Calculations on ordered Cd$_{0.25}$Zn$_{0.75}$O (Pm) with DFT-PBE yield a mean distance from the Cd site to its 4 nearest neighbours of 2.192 Å.
With DFT-PBEsol, we obtain for ordered CdS$_{0.5}$Se$_{0.5}$ (Cm) a mean distance from the Cd site to its 4 nearest neighbours of 2.583 Å.
Calculations on ordered CdS$_{0.25}$Se$_{0.5}$Te$_{0.25}$ (Cm) with DFT-r2SCAN yield a mean distance from the Cd site to its 4 nearest neighbours of 2.678 Å.
With DFT-PBEsol, we obtain for Cd$_{6}$SeTe$_{5}$ (Cm) a mean distance from the Cd site to its 4 nearest neighbours of 2.784 Å.
With DFT-PBE, we obtain for Ba$_{3}$Cd$_{2}$As$_{4}$ (C2/m) a mean distance from the Cd site to its 4 nearest neighbours of 2.814 Å.
With DFT-r2SCAN, we obtain for Cd$_{2}$ZnO$_{3}$ (C2/m) a mean distance from the Cd site to its 4 nearest neighbours of 2.279 Å.
With DFT-PBE, we obtain for MgCd$_{5}$S$_{6}$ (Cm) a mean distance from the Cd site to its 4 nearest neighbours of 2.563 Å.
Calculations on ordered Hg$_{0.25}$Cd$_{0.75}$S$_{0.75}$Te$_{0.25}$ (Cm) with DFT-PBEsol yield a mean distance from the Cd site to its 4 nearest neighbours of 2.586 Å.